Within DFT (PBE), γ-germanium(IV) nitride (Fd-3m, #227) is found to have an average volume per atom of 10 Å³ per atom. the yttrium zirconium sulfide YZrS2 (R-3m, #166) (at 3 GPa) was studied in DFT (PBE), where its electronic DOS in a window of about ±0.2 eV centered on the Fermi energy equals 0.467 states/eV per atom and its mean Fermi velocity ⟨v_F⟩ equals 7.376 10⁵ m/s.